{"formula": "W-Rh compound W₂Rh", "sg": "Fd3̄m", "xc": "SevenNet-l3i5 (machine-learned potential)", "polycrystalline longitudinal sound velocity [km/s]": 5.454, "polycrystalline transverse sound velocity [km/s]": 2.552, "θD from the mean sound velocity [K]": 336.7}
{"formula": "Cs₄Li₄PoTe₃", "sg": "I4mm", "xc": "r²SCAN", "remark": "without LO-TO splitting", "highest optical phonon frequency at Γ [cm⁻¹]": 303}